With rVV10, we obtain for neutral copper at an interstitial site (Cu_i) in MnS2 (manganese disulfide) in Pm, monoclinic (24-site supercell) a density of electronic states g(E) within roughly 0.4 eV on either side of the Fermi level of 0.457 states/eV per atom, a spin polarization P close to the Fermi level of 7.92 %, a total magnetic moment per cell of 0.166 μB and a largest atomic spin magnetic moment of 2.644 μB.
With HSE06, we obtain for a (010) surface slab of B1 Co2 Fe1 (film thickness ~10 Å) (remark: doubtful) a work function φ of 3.89 eV.
Calculations on a sulfur-for-tellurium substitution (S_Te) in Se7 Ta1 Te1 W3 in P3m1, trigonal (sublattice concentration 1/4) with r2SCAN yield a density of electronic states g(E) within roughly 0.4 eV on either side of the Fermi level of 0.200 states/eV per atom.
Calculations on the (110) surface of MnNi2Al3 in P4/mmm (4.0 Å film) with MACE-MPA-0 (machine-learned potential) yield a surface energy γ of 1.70 J m-2.